{"formula": "Ti diffusion along the Σ11 symmetric tilt grain boundary of fcc Cu with boundary plane (113) and tilt axis [1-10]", "xc": "PBEsol", "remark": "the same calculation in r2SCAN missed its lab check", "Q = E_f + E_m along [1-10] (E_f = 0 if no defect must form) [eV]": 1.46, "Q = E_f + E_m along [33-2] (E_f = 0 if no defect must form) [eV]": 1.82, "change in diffusion activation energy from bulk to boundary (direction of lowest activation energy) [eV]": -0.51, "effective boundary activation energy with segregation, Q_gb + E_seg, minus the bulk activation energy (lowest-Q direction) [eV]": -0.69}
{"formula": "Cl diffusion along the Σ11 symmetric tilt grain boundary of fcc Au with boundary plane (113) and tilt axis [1-10]", "xc": "r2SCAN", "remark": "this method missed its lab check", "Q = E_f + E_m along [1-10] (E_f = 0 if no defect must form) [eV]": 0.83, "Q = E_f + E_m along [33-2] (E_f = 0 if no defect must form) [eV]": 1.07, "change in diffusion activation energy from bulk to boundary (direction of lowest activation energy) [eV]": 0.09, "effective boundary activation energy with segregation, Q_gb + E_seg, minus the bulk activation energy (lowest-Q direction) [eV]": -0.30}
{"formula": "Co diffusion along the Σ5 (210)[001] symmetric tilt grain boundary in fcc Rh", "xc": "r2SCAN", "remark": "this method missed its lab check", "Q = E_f + E_m along [001] (E_f = 0 if no defect must form) [eV]": 1.62, "Q = E_f + E_m along [1-20] (E_f = 0 if no defect must form) [eV]": 2.18, "change in diffusion activation energy from bulk to boundary (direction of lowest activation energy) [eV]": -1.82, "effective boundary activation energy with segregation, Q_gb + E_seg, minus the bulk activation energy (lowest-Q direction) [eV]": -2.07}
{"formula": "C diffusion along the coincidence interface of Ir(111) with TiN(001)", "case": "16:11 surface unit cells, twist angle 4.3°, in-plane strain in TiN of 3.6% and 0.3%", "xc": "RPBE", "remark": "the same calculation in r2SCAN missed its lab check; an idealized interface", "Q = E_f + E_m along [-101] (E_f = 0 if no defect must form) [eV]": 2.07, "Q = E_f + E_m along [1-21] (E_f = 0 if no defect must form) [eV]": 2.07, "change in diffusion activation energy from bulk to boundary (direction of lowest activation energy) [eV]": 0.58, "effective boundary activation energy with segregation, Q_gb + E_seg, minus the bulk activation energy (lowest-Q direction) [eV]": -1.62}
{"formula": "Sb diffusion along the Σ11 symmetric tilt grain boundary of fcc Ir with boundary plane (113) and tilt axis [1-10]", "xc": "RPBE", "remark": "the same calculation in r2SCAN missed its lab check", "Q = E_f + E_m along [1-10] (E_f = 0 if no defect must form) [eV]": 2.30, "Q = E_f + E_m along [33-2] (E_f = 0 if no defect must form) [eV]": 3.37, "change in diffusion activation energy from bulk to boundary (direction of lowest activation energy) [eV]": -1.20, "effective boundary activation energy with segregation, Q_gb + E_seg, minus the bulk activation energy (lowest-Q direction) [eV]": -1.81}
{"formula": "B diffusion along the (21-31) twin boundary in hcp Ru", "xc": "r2SCAN", "remark": "this method missed its lab check", "Q = E_f + E_m along [-12-1-3] (E_f = 0 if no defect must form) [eV]": 1.00, "activation energy including any defect formation (in the plane, perpendicular to [-12-1-3]) [eV]": 2.28, "change in diffusion activation energy from bulk to boundary (direction of lowest activation energy) [eV]": -0.76, "effective boundary activation energy with segregation, Q_gb + E_seg, minus the bulk activation energy (lowest-Q direction) [eV]": -3.03}
{"formula": "grain boundary diffusion of Ru in bcc Mo along the Σ5(310)[001] symmetric tilt boundary", "xc": "PBEsol", "remark": "the same calculation in r2SCAN missed its lab check", "Q = E_f + E_m along [001] (E_f = 0 if no defect must form) [eV]": 2.31, "Q = E_f + E_m along [1-30] (E_f = 0 if no defect must form) [eV]": 2.31, "change in diffusion activation energy from bulk to boundary (direction of lowest activation energy) [eV]": -1.45, "effective boundary activation energy with segregation, Q_gb + E_seg, minus the bulk activation energy (lowest-Q direction) [eV]": -2.11}
{"formula": "B diffusion along the Σ17 (530)[001] symmetric tilt grain boundary in bcc W", "xc": "r2SCAN", "remark": "this method missed its lab check", "Q = E_f + E_m along [001] (E_f = 0 if no defect must form) [eV]": 2.84, "Q = E_f + E_m along [3-50] (E_f = 0 if no defect must form) [eV]": 3.13, "change in diffusion activation energy from bulk to boundary (direction of lowest activation energy) [eV]": 1.15, "effective boundary activation energy with segregation, Q_gb + E_seg, minus the bulk activation energy (lowest-Q direction) [eV]": -2.82}